Calculated properties

When HfTiSb [P-62m] is calculated with PET-OMAD-S (machine-learned potential) (remark: without LO-TO splitting), the highest zone-center phonon is 289 cm-1.
When Mn2Pd3Ni3 [Pmmm] is calculated with r²SCAN (remark: without LO-TO splitting), the highest zone-center phonon is 255 cm-1.
We ran GGA-PBEsol on Li2RhGa [F-43m] (+2.4% biaxial strain in the (001) plane, other dimensions held) (remark: without LO-TO splitting) and found that its highest zone-center phonon is 419 cm-1.
We ran MACE-MPA-0 (machine-learned potential) on BaO₆Pb₅ [C2/m] (remark: without LO-TO splitting) and found that its highest zone-center phonon is 368 cm-1.
We ran GGA-PBEsol on Sc3Hf2TaPt6 [Cmmm] (remark: without LO-TO splitting) and found that its highest zone-center phonon is 284 cm-1.
When CrNb₃ [C2/m] is calculated with GGA-PBEsol (remark: without LO-TO splitting), the highest zone-center phonon is 258 cm-1.
We ran MACE-MPA-0 (machine-learned potential) on AsPd₅Pt [P4/mmm] (remark: without LO-TO splitting) and found that its highest zone-center phonon is 219 cm-1.
When Cu₄Hf₃Ta [P4/mmm] is calculated with MACE-MPA-0 (machine-learned potential) (remark: without LO-TO splitting), the highest zone-center phonon is 138 cm-1.
We ran HSE06+D3(BJ) on C4H4N8O2 [P21/c] (remark: without LO-TO splitting) and found that its highest zone-center phonon is 3439 cm-1.
When Cs2SiCl5Br [I4mm] is calculated with GGA-PBEsol (remark: without LO-TO splitting), the highest zone-center phonon is 412 cm-1.
We ran SevenNet-l3i5 (machine-learned potential) on Ba₂BiCu₂F₂Sb [P4mm] (remark: without LO-TO splitting) and found that its highest zone-center phonon is 204 cm-1.
When AgCa₂InTe₄ [P2/m] is calculated with PET-MAD-S 1.6 (machine-learned potential) (remark: without LO-TO splitting), the highest zone-center phonon is 200 cm-1.
When N₄UW [P4/mmm] ((001) plane strained biaxially by +1.5%, remaining dimensions unchanged) is calculated with SevenNet-l3i5 (machine-learned potential) (remark: without LO-TO splitting), the highest zone-center phonon is 618 cm-1.
We ran PET-OMAD-S+D3(BJ) (machine-learned potential) on RbKTiCl6 [I-4] (remark: without LO-TO splitting) and found that its highest zone-center phonon is 338 cm-1.
We ran GGA-PBEsol on HfNW [P4/nmm] (remark: without LO-TO splitting) and found that its highest zone-center phonon is 601 cm-1.
When Au₃Ca₂O₆Ru [C2/m] is calculated with MACE-MPA-0 (machine-learned potential) (remark: without LO-TO splitting), the highest zone-center phonon is 535 cm-1.